crystal  space group  system  theory  remark  result
Ti2W2Cu  Cm  +2% uniaxial strain along [010]  EAM (force field)  doubtful: it relaxed to a cell whose proportions differ from the given one's by over 8%  strain energy 3.390 meV atom⁻¹; applied uniaxial stress (σ > 0 for tension) 3.443 GPa
pyrite-type RuS2  Pa-3  -0.75% biaxial strain in the (001) plane  PET-OMat-S (machine-learned potential)  -  strain energy 2.274 meV atom⁻¹; average in-plane stress (σxx + σyy)/2 (tensile > 0) -3.264 GPa
PdPtTe2  Pmmm  under uniaxial strain of -1.5% in the [001] direction  PET-OMat-S (machine-learned potential)  -  strain energy 1.073 meV atom⁻¹; applied uniaxial stress (σ > 0 for tension) -0.829 GPa
KAgO  I4/mmm  [110], [001] shear strain component = +4.5%  DFT (r2SCAN)  -  strain energy 1.236 meV atom⁻¹; τ 0.393 GPa
MgNiCr4O8  F-43m  +3.6% equibiaxial strain in (111)  rigid-ion Morse (force field)  -  strain energy 26.76 meV atom⁻¹; average in-plane stress (σxx + σyy)/2 (tensile > 0) 10.82 GPa
MgCd7Se3Te5  Cm  under uniaxial strain of +0.5% in the [010] direction  DFT (PBE)  -  strain energy 0.089 meV atom⁻¹; applied uniaxial stress (σ > 0 for tension) 0.181 GPa
KLaZr2O6  I-42m  +3% equibiaxial strain in (100)  MACE-MPA-0 (machine-learned potential)  -  strain energy 20.17 meV atom⁻¹; average in-plane stress (σxx + σyy)/2 (tensile > 0) 7.129 GPa
Mo4S5Te3  Pm  +3% uniaxial strain along [010], other dimensions held  PBE+D3(BJ)  -  strain energy 9.188 meV atom⁻¹; applied uniaxial stress (σ > 0 for tension) 4.991 GPa
stannite Cu2CdSnSe4  -  +0.5% equibiaxial strain in (001)  DFT (r2SCAN)  -  strain energy 0.191 meV atom⁻¹; average in-plane stress (σxx + σyy)/2 (tensile > 0) 0.313 GPa
Na2Mn2AsSb  P4mm  -2.25% biaxial strain in the (001) plane, other dimensions held  PET-OMat-S (machine-learned potential)  doubtful: it relaxed to a cell whose proportions differ from the given one's by over 8%  strain energy 6.421 meV atom⁻¹; average in-plane stress (σxx + σyy)/2 (tensile > 0) -2.244 GPa
Se3Cl2  P21/c  [100] axis strained by +2.4%, remaining dimensions unchanged  PBE+D3(BJ)  -  strain energy 0.868 meV atom⁻¹; applied uniaxial stress (σ > 0 for tension) 0.484 GPa
SnSiO4  P63  -1% biaxial strain in the (0001) plane  DFT (PBE)  -  strain energy 0.731 meV atom⁻¹; average in-plane stress (σxx + σyy)/2 (tensile > 0) -0.508 GPa
InGaPAs  P3m1  [1-100], [11-20] shear strain component = +5.4%  PET-OMAD-S (machine-learned potential)  -  strain energy 6.255 meV atom⁻¹; τ 1.544 GPa
MgHgSeTe  R3m  -3% uniaxial strain along [1-100]  DFT (r2SCAN)  -  strain energy 3.744 meV atom⁻¹; applied uniaxial stress (σ > 0 for tension) -1.237 GPa
TiNiSi2  P4/mmm  -0.75% equibiaxial strain in (110)  PET-OMAD-S (machine-learned potential)  -  strain energy 1.390 meV atom⁻¹; average in-plane stress (σxx + σyy)/2 (tensile > 0) -2.416 GPa
AlMoCo6  P-6m2  -1.6% equibiaxial strain in (11-20)  SevenNet-l3i5 (machine-learned potential)  -  strain energy 4.858 meV atom⁻¹; average in-plane stress (σxx + σyy)/2 (tensile > 0) -4.187 GPa